DFT results

LDA gives Ge₂SnCl₇F [No. 8] a m_e* of 0.73 m0.

optB86b-vdW predicts that CrRhTe [No. 63] (at 4 GPa) has a cell volume per atom of 18.5 Å3/atom.

r²SCAN predicts that NiAg₄Al₅ [No. 156] (-2% biaxial strain in the (0001) plane) has a strain component in the direction normal to (0001) of 1.954 %.

r2SCAN+rVV10 gives ScGe₂SbTe₅ [No. 156] (+2% biaxial strain in the (0001) plane) a strain component in the direction normal to (0001) of -1.619 %.

SevenNet-0 (machine-learned potential) gives Na₂LaYS₄ [No. 10] a frequency of the lowest Γ-point optical mode (negative values denote imaginary frequencies) of 64.49 cm⁻¹.

PET-OMat-S (machine-learned potential) predicts that Mg₄ScAg₅ [No. 123] has a G_H of 27.69 GPa, an E_VRH of 72.58 GPa, an elastic constant C11 of 82.45 GPa, an elastic constant C12 of 53.59 GPa, an elastic constant C13 of 55.12 GPa and an elastic constant C33 of 82.44 GPa.

evGW0@r2SCAN predicts that B₄P₃As [No. 156] (+2.4% shear strain between [11-20] and [1-100]) has a computed minimum direct band gap of 3.173 eV.

r2SCAN+rVV10 gives SnO [Pca21] (+1.5% uniaxial strain along [100]) a directional harmonic mean hole mass ⟨1/m_h*⟩⁻¹ of 0.838 m0, a median optical transition energy of 4.528 eV, an energy relative to the unstrained structure of 0.465 meV atom⁻¹ and a σ_uniaxial (tensile > 0) of 0.804 GPa.

r2SCAN+D3(BJ) predicts that C₈H₈N₂O₂ [No. 15] (remark: doubtful) has a directional harmonic mean hole mass ⟨1/m_h*⟩⁻¹ of 3.749 m0.

PET-OMAD-S (machine-learned potential) predicts that Sc₄SiGe₃ [No. 2] (P-1 order with 50% unlike pairs) has a ΔH_f of -0.91 eV/atom.

HSE06 predicts that DyPo [No. 166] has a net magnetization of 0.00 μ_B/atom.

r²SCAN predicts that Ag5Cu3 [P2/m] has a cell volume per atom of 15.1 Å3/atom.

HSE06 gives LaPdGaSi [Cmcm] a θ_D from the mean sound velocity of 331.6 K.

HSE06 gives RuPd₄NiSi₃ [No. 38] a ΔH_f of -0.71 eV/atom.

HSE06 predicts that Rb₃Cs₃Cd₆AsP₅ [No. 157] has a ΔH_f of -0.39 eV/atom.

r2SCAN+rVV10 predicts that TaW₃Te₈ [No. 187] (remark: doubtful) has an average DOS within approximately ±0.4 eV of the Fermi level of 0.253 states/eV per atom.